DFT results

compound  space group  theory  result
TiFeAs2  P-3m1  r2SCAN  modulus of rigidity (G) 25 GPa; Young's modulus (Y) 68 GPa
orthorhombic ZrGe$_{2}$  Fddd  r2SCAN  modulus of rigidity (G) 87 GPa; Young's modulus (Y) 210 GPa
rhombohedral CsMg(BF$_{4}$)$_{3}$  R-3  r2SCAN  modulus of rigidity (G) 7 GPa; Young's modulus (Y) 19 GPa
In2SnTe  Pmma  r2SCAN  modulus of rigidity (G) 14 GPa; Young's modulus (Y) 38 GPa
tetragonal Ag$_{2}$Th$_{2}$N$_{2}$TeSe  P4mm  r2SCAN  modulus of rigidity (G) 41 GPa
trigonal HfTa$_{2}$N$_{4}$H$_{2}$  P-3m1  r2SCAN  modulus of rigidity (G) 78.5 GPa; Young's modulus (Y) 188 GPa
rhombohedral Y$_{3}$Fe$_{7}$Os$_{2}$  R-3m  r2SCAN  modulus of rigidity (G) 53 GPa; Young's modulus (Y) 136 GPa
cubic Pb$_{7}$SnTe$_{8}$  Fm-3m  r2SCAN+rVV10  modulus of rigidity (G) 28 GPa; Young's modulus (Y) 70 GPa
monoclinic Mn$_{3}$Co$_{4}$Ga$_{5}$  P2/m  r2SCAN  modulus of rigidity (G) 63 GPa; Young's modulus (Y) 162 GPa
monoclinic Rh$_{2}$PdPtIn$_{2}$Sb$_{2}$  Pm  r2SCAN+rVV10  modulus of rigidity (G) 38 GPa; Young's modulus (Y) 105 GPa
tetragonal DyMn$_{2}$Si$_{2}$  I4/mmm  r2SCAN  modulus of rigidity (G) 90 GPa; Young's modulus (Y) 219 GPa
hexagonal YCu$_{2}$  P6/mmm  r2SCAN  modulus of rigidity (G) 20.6 GPa; Young's modulus (Y) 57.2 GPa
rhombohedral Co$_{3}$B$_{7}$O$_{13}$I  R3c  r2SCAN+U  modulus of rigidity (G) 99 GPa; Young's modulus (Y) 245 GPa
hexagonal CaZnOTe  P6$_{3}$mc  r2SCAN  modulus of rigidity (G) 28 GPa; Young's modulus (Y) 72 GPa
monoclinic Lu$_{2}$BeO$_{4}$  C2/m  r2SCAN  modulus of rigidity (G) 128 GPa; Young's modulus (Y) 319 GPa
V2CoRuAs2  P21/m  r2SCAN  modulus of rigidity (G) 101 GPa; Young's modulus (Y) 255 GPa